We ran rev-vdW-DF2 on the In_Ru defect 4.2 Å below the Ru(0001) surface and found that its height of In relative to the top atomic plane of the clean surface is -4.18 angstrom, its In offset from the lattice site is 0.01 angstrom, its distance from the indium atom to its nearest ruthenium neighbor is 2.73 angstrom, its net charge on indium (Bader partitioning) is 0.48 e and its maximum host-atom displacement Δr_max is 0.12 angstrom.